Computed values

Compound & Space group & Case & Method & Result \\
\hline
InGa3Al2P6 & Pmm2 & - & LDA & calculated minimum direct band gap 1.278 eV \\
monoclinic ordered In0.25Ga0.75P0.5Sb0.5 & Pm, no. 6 & - & SevenNet-l3i5 (machine-learned potential) & cell volume per atom 26.4 Å³ per atom \\
monoclinic Sc6SnSi2Te3 & C2/m, no. 12 & - & PET-OMAD-S (machine-learned potential) & ΔHf -0.96 eV atom⁻¹ \\
tetragonal AgCuHgSnS4 & I-4, no. 82 & biaxial ε∥ = +1%, (100) plane & MACE-MPA-0 (machine-learned potential) & strain energy 0.575 meV per atom; average of the two in-plane principal stresses (tension taken as positive) 0.392 GPa \\